Calculated properties

- Fm3̄m Au(100)/P6₃/mmc YCuO₂(112̄0) stack: r²SCAN+rVV10 with HSE06 band edges (remark: this method failed a lab check: a barrier's change between two metals on one substrate) Schottky barrier to the conduction band 2.68 eV, Schottky barrier to the valence band 1.25 eV
- Fm3̄m Pt(100)/Pnnm RuSb₂(010) stack: r²SCAN+rVV10 with HSE06 band edges (remark: this method failed a lab check: a barrier's change between two metals on one substrate) Schottky barrier to the conduction band -0.0753 eV, Schottky barrier to the valence band 0.597 eV
- MoSi₂/BAs(001) interface: r²SCAN with HSE06 band edges (remark: this method failed a lab check: a barrier's change between two contacts on one III–V crystal; this method failed a lab check: a barrier's change between two nitrides or other such compounds on Si or Ge) Schottky barrier to the conduction band 1.58 eV, Schottky barrier to the valence band 0.179 eV
- I4/mmm SrGa4(103) on Pmc21 AlInN2(110) [wurtzite (10-10)]: r²SCAN+rVV10 with HSE06 band edges (remark: this method failed a lab check: a barrier's change between two metals on one substrate) Schottky barrier to the conduction band 0.273 eV, Schottky barrier to the valence band 2.24 eV
- Sc on GaAs(001): r²SCAN with HSE06 band edges (remark: this method failed a lab check: a barrier's change between two contacts on one III–V crystal; this method failed a lab check: a barrier's change between two nitrides or other such compounds on Si or Ge) Schottky barrier to the conduction band -0.00828 eV, Schottky barrier to the valence band 1.23 eV [lab value: Sc on GaAs: Schottky barrier for electrons = 0.71 eV (film, 1e+16 carriers per cm³, MOCVD-grown GaAs, metal deposited in UHV, I-V)]
- Fm-3m Pt(100) on Cmc21 Bi2GeO5(100), fit 2: r²SCAN+rVV10 with HSE06 band edges (remark: this method failed a lab check: a barrier's change between two metals on one substrate) Schottky barrier to the conduction band 0.696 eV, Schottky barrier to the valence band 2.84 eV
- Fm3̄m HfN(100)/I4̄ ZnAl₂Se₄(001) stack: r²SCAN+rVV10 with HSE06 band edges (remark: this method failed a lab check: a barrier's change between two metals on one substrate) Schottky barrier to the conduction band 0.805 eV, Schottky barrier to the valence band 2.42 eV
- P63/mmc Mg(0001) on Fm-3m ZrO2(111): r²SCAN+rVV10 with HSE06 band edges (remark: this method failed a lab check: a barrier's change between two metals on one substrate) Schottky barrier to the conduction band 0.741 eV, Schottky barrier to the valence band 4.25 eV [lab value: Mg on ZrO2: Schottky barrier for electrons = 2.6 eV (ALD film on (100) Si, internal photoemission)]
- R3̄ Pd₂₀Te₇(011̄2)/P4̄m2 HgCdTe₂(100) [zincblende (110)] stack: r²SCAN+rVV10 with HSE06 band edges (remark: this method failed a lab check: a barrier's change between two metals on one substrate) Schottky barrier to the conduction band 0.0122 eV, Schottky barrier to the valence band 0.420 eV
- Mo3Si on Si(111): r²SCAN with HSE06 band edges Schottky barrier to the conduction band 0.625 eV, Schottky barrier to the valence band 0.494 eV
- P4/mbm V₃B₂(110)/R3̄ BaSnF₆(011̄2) stack: r²SCAN+rVV10 with HSE06 band edges (remark: this method failed a lab check: a barrier's change between two metals on one substrate) Schottky barrier to the conduction band 1.07 eV, Schottky barrier to the valence band 6.68 eV
- Pnma NiSi(011) on Pnma SrCaSn(101): r²SCAN+rVV10 with HSE06 band edges (remark: this method failed a lab check: a barrier's change between two metals on one substrate) Schottky barrier to the conduction band 0.158 eV, Schottky barrier to the valence band 0.461 eV
- P6₃/mmc Zn(0001)/C2/m Sb₂AsS₂(201̄) stack: r²SCAN+rVV10 with HSE06 band edges (remark: this method failed a lab check: a barrier's change between two metals on one substrate) Schottky barrier to the conduction band 0.292 eV, Schottky barrier to the valence band 0.314 eV
- PdIn/InAlP₂(001) interface: r²SCAN with HSE06 band edges (remark: this method failed a lab check: a barrier's change between two contacts on one III–V crystal; this method failed a lab check: a barrier's change between two nitrides or other such compounds on Si or Ge) Schottky barrier to the conduction band 1.28 eV, Schottky barrier to the valence band 0.955 eV
- C2/c Pd₅B₂(201)/R3̄m Ba₃As₂O₈(011̄2) stack: r²SCAN+rVV10 with HSE06 band edges (remark: this method failed a lab check: a barrier's change between two metals on one substrate) Schottky barrier to the conduction band 2.15 eV, Schottky barrier to the valence band 4.12 eV
- Fm3̄m Pt(110)/Pnnm InS(100) stack: r²SCAN+rVV10 with HSE06 band edges (remark: this method failed a lab check: a barrier's change between two metals on one substrate) Schottky barrier to the conduction band 0.360 eV, Schottky barrier to the valence band 1.53 eV
- Fm3̄m NbN(100)/P6₃/mmc BN(0001) stack: r²SCAN+rVV10 with HSE06 band edges (remark: this method failed a lab check: a barrier's change between two metals on one substrate) Schottky barrier to the conduction band 1.20 eV, Schottky barrier to the valence band 4.32 eV
- Cmcm Zr₃AlN(010)/Cmcm TlI(010) stack: r²SCAN+rVV10 with HSE06 band edges (remark: this method failed a lab check: a barrier's change between two metals on one substrate) Schottky barrier to the conduction band 0.654 eV, Schottky barrier to the valence band 1.60 eV
- Fm3̄m Pt(111)/P4₂/nmc HfO₂(001) stack, coincidence cell 3: r²SCAN+rVV10 with HSE06 band edges (remark: this method failed a lab check: a barrier's change between two metals on one substrate) Schottky barrier to the conduction band 2.44 eV, Schottky barrier to the valence band 3.86 eV [lab value: Pt on HfO2: Schottky barrier for electrons = 3.3 eV (film, from band gap minus valence band offset, XPS), Schottky barrier for holes = 2.8 eV (film, valence band top relative to Pt Fermi level, XPS)]
- Fm3̄m Pt(111)/R3̄ CaSnO₃(0001) stack: r²SCAN+rVV10 with HSE06 band edges (remark: this method failed a lab check: a barrier's change between two metals on one substrate) Schottky barrier to the conduction band 2.77 eV, Schottky barrier to the valence band 2.03 eV
- monolayer PtS2 on Ga(010): r²SCAN+rVV10 with HSE06 band edges (remark: this method failed a lab check: a barrier's change between two contacts, against spectra) Schottky barrier to the conduction band 0.974 eV, Schottky barrier to the valence band 1.68 eV
- Fm3̄m Pt(100)/I4̄2m Cu₂CdSnS₄(001) stack: r²SCAN+rVV10 with HSE06 band edges (remark: this method failed a lab check: a barrier's change between two metals on one substrate) Schottky barrier to the conduction band 0.467 eV, Schottky barrier to the valence band 0.603 eV
- 4H-SiC channel with an a-Si₀.₇Hf₀.₃O₂ dielectric: r²SCAN with hybrid band edges (remark: a learned potential made the glass; this method failed a lab check: barrier for electrons) electron injection barrier 2.14 eV
- Im3̄m V(110)/Pm3̄m BaZrO₃(110) stack, coincidence cell 2: r²SCAN+rVV10 with HSE06 band edges (remark: this method failed a lab check: a barrier's change between two metals on one substrate) Schottky barrier to the conduction band 0.415 eV, Schottky barrier to the valence band 4.26 eV
- Pm3̄m NiAl(110)/Cmc2₁ Ag₅SbS₄(010) stack: r²SCAN+rVV10 with HSE06 band edges (remark: this method failed a lab check: a barrier's change between two metals on one substrate) Schottky barrier to the conduction band 0.854 eV, Schottky barrier to the valence band 0.626 eV
- Ti(0001) on BaO-ended BaZrO3(001) (cubic perovskite structure): r²SCAN+rVV10 with HSE06 band edges Schottky barrier to the conduction band 0.407 eV
- Sm/InAlP₂(110) interface: r²SCAN with HSE06 band edges (remark: this method failed a lab check: a barrier's change between two contacts on one III–V crystal; this method failed a lab check: a barrier's change between two nitrides or other such compounds on Si or Ge; 4f levels left out) Schottky barrier to the conduction band 0.825 eV, Schottky barrier to the valence band 1.41 eV
- Ccce AuSn₄(001)/I4₁/amd ZrSiO₄(100) stack: r²SCAN+rVV10 with HSE06 band edges (remark: this method failed a lab check: a barrier's change between two metals on one substrate) Schottky barrier to the conduction band 1.90 eV, Schottky barrier to the valence band 4.59 eV
- Pm3̄m NiAl(110)/Cmc2₁ Sr₂Nb₂O₇(010) stack: r²SCAN+rVV10 with HSE06 band edges (remark: this method failed a lab check: a barrier's change between two metals on one substrate) Schottky barrier to the conduction band -0.0705 eV, Schottky barrier to the valence band 4.12 eV
- Cr(110)/β-gallia-structured Al₂O₃(100): r²SCAN+rVV10 with HSE06 band edges Schottky barrier to the conduction band 2.36 eV
- Fm3̄m TaN(100)/P6₃/mmc BaAgSb(101̄0) stack: r²SCAN+rVV10 with HSE06 band edges (remark: this method failed a lab check: a barrier's change between two metals on one substrate) Schottky barrier to the conduction band 0.138 eV, Schottky barrier to the valence band 0.217 eV
- P4/nmm HfSiS(001)/Pmc2₁ ScAlN₂(010) [wurtzite (10-10)] stack: r²SCAN+rVV10 with HSE06 band edges (remark: this method failed a lab check: a barrier's change between two metals on one substrate) Schottky barrier to the conduction band 3.36 eV, Schottky barrier to the valence band 0.850 eV